{"formula": "O dangling bond (backed by one Si) near the interface of SiO2 on the polar faces of 4H-SiC", "case": "3.3 Å into the amorphous SiO2 from interface 1, the Si face, (0001), of 4H-SiC against SiO2, total charge 0, reaction: O-H + H′2 → O-H′ + HH′", "xc": "r²SCAN + harmonic transition-state theory", "remark": "one path at one site in one model; only H's modes are counted; no tunnelling; the same calculation in HSE06 missed its lab check", "kinetic isotope effect on the forward rate, hydrogen over deuterium (at 125 °C)": 1.4, "kinetic isotope effect on the forward rate, hydrogen over deuterium (at 400 °C)": 1.7, "kinetic isotope effect on the reverse rate, hydrogen over deuterium (at 125 °C)": 1.4, "kinetic isotope effect on the reverse rate, hydrogen over deuterium (at 400 °C)": 1.7}
{"formula": "amorphous InGaZnO4 cooled from the melt at 270 K/ps", "case": "O atom (bonded to 1 In, 1 Ga and 1 Zn; 3.89 Å from the defect) at interstitial H (charge -1; as H on metal; nearest metals Zn at 1.7 Å, In at 1.8 Å, Zn at 2.9 Å, Ga at 3.2 Å and In at 3.4 Å)", "xc": "r2SCAN", "remark": "not checked against measurements; a learned potential made the glass; usually not the lowest form at this charge; includes a lasting rearrangement of the glass; without the cell's charged background, about 0.2 eV higher per unit of positive charge; with the core hole its sign may differ", "initial-state O 1s binding-energy shift (relative to its element's mean in the defect-free film) [eV]": -0.12, "initial-state O 1s binding-energy shift (relative to the same atom without the defect) [eV]": 0.14}